Computed values

Q: What does SevenNet-0 (machine-learned potential) give for Fe5GaZn2 in P4/mmm (remark: without LO-TO splitting)?
A: The highest phonon wavenumber at q = 0 (without LO–TO splitting) is 251 cm⁻¹.

Q: What does SevenNet-0 (machine-learned potential) give for ZrMn₆GaSi₅ in P6̄m2, No. 187?
A: The average volume per atom is 12.9 Å³/atom.

Task: estimate the MACE-MPA-0 (machine-learned potential) result for Hf₂IrSi₂ in C2/m, No. 12 (P = 8 GPa).
Answer: average volume per atom 15.9 Å³/atom

Q: What does DFT-PBEsol give for Sn₄Cd₄SeSTe₆ in P1̄, No. 2?
A: The heat of formation is -0.31 eV atom⁻¹.

Task: estimate the DFT (LDA) result for Na₂TeF₆ in P3̄1c, No. 163.
Answer: heat of formation -2.58 eV atom⁻¹

Q: What does DFT (LDA) give for CdSiSbAs in I2₁2₁2₁, No. 24?
A: The computed bandgap energy is 0.00 eV.

Q: What does DFT-r2SCAN give for Li₁₄P₂N₆O₃ in P3̄, No. 147 (under biaxial strain of -1.2% in the (0001) plane)?
A: The average volume per atom is 8.6 Å³/atom.

Q: What does DFT-PBEsol give for RbKH₂S₂O₆ in P1, No. 1 (under uniaxial strain of +3% in the [001] direction) (remark: doubtful)?
A: The directionally averaged hole effective mass (harmonic mean) is 4.390 m_0.

Task: estimate the WC result for MnTe in P6₃/mmc, No. 194 (under biaxial strain of +2% in the (0001) plane).
Answer: net magnetic moment μ 0.00 μB per atom

Task: estimate the PET-OMat-S (machine-learned potential) result for HfAlPd6 in P4/mmm.
Answer: second-order elastic constant C44 92.65 GPa, ν_VRH 0.322, longitudinal wave velocity of the polycrystalline aggregate 4.752 km/s, transverse sound velocity v_t of the polycrystalline aggregate 2.437 km/s and Debye temperature from elastic constants 325.9 K

Task: estimate the DFT-r2SCAN result for Sc2Si3Ge in Pm.
Answer: average volume per atom 17.3 Å³/atom

Q: What does mBEEF give for CaCrF₆ in R3̄m, No. 166?
A: The heat of formation is -3.19 eV atom⁻¹.